First-principles data

With PET-OMat-S (machine-learned potential), we obtain for SrCa3Ni4 in P3m1 a lowest optical phonon at the zone centre (negative if imaginary) of 23.11 cm⁻¹.

With MACE-MPA-0 (machine-learned potential), we obtain for Ta3NbW2Ag2 in Pmm2 (remark: doubtful: it relaxed to a cell whose proportions differ from the given one's by over 8%) a lowest optical phonon at the zone centre (negative if imaginary) of -31.00 cm⁻¹.

With HSE06 hybrid DFT, we obtain for Hf2ZnAl in Pmmm a lowest optical phonon at the zone centre (negative if imaginary) of 87.29 cm⁻¹.

Calculations on C12H32N2Se9 in C2 with r2SCAN+D3(BJ) yield a lowest optical phonon at the zone centre (negative if imaginary) of 20.17 cm⁻¹, a mean electronic relative permittivity of 3.275 and a long-wavelength refractive index (mean over directions) of 1.810.

With PET-OMat-S (machine-learned potential), we obtain for a two-dimensional (2D) nanosheet of WMoS3Se (+2% in-plane uniaxial strain perpendicular to the shortest lattice vector) a lowest optical phonon at the zone centre (negative if imaginary) of 119.9 cm⁻¹.

With SevenNet-0 (machine-learned potential), we obtain for Y6As5S in C2/m a lowest optical phonon at the zone centre (negative if imaginary) of 84.85 cm⁻¹.

Calculations on NbCoSi in F-43m (constrained to the MoCoSi lattice) with r2SCAN meta-GGA yield a lowest optical phonon at the zone centre (negative if imaginary) of 312.2 cm⁻¹.

Calculations on HfTi2Al2N5 in R-3m with PET-OMat-S (machine-learned potential) yield a lowest optical phonon at the zone centre (negative if imaginary) of 97.23 cm⁻¹.